amorphous InGaZnO4 (cooled at 270 K/ps), O atom (bonded to 1 In, 2 Ga and 1 Zn; to 1 In and 2 Ga without the defect; 3.67 Å from the defect) at an O vacancy holding one H (charge -1; as H on metal; the missing O was bonded to 1 In, 1 Ga and 2 Zn; nearest metals Ga at 1.9 Å, Zn at 2.1 Å, In at 2.3 Å, Ga at 2.4 Å and Zn at 2.5 Å) / HSE06 on r2SCAN geometries (remark: such values missed their lab check; a learned potential made the glass; metals trap two of the electrons, and in HSE06 such forms are almost never as stable as charge +1) / quadrupole coupling C_Q of ¹⁷O: 2.26 MHz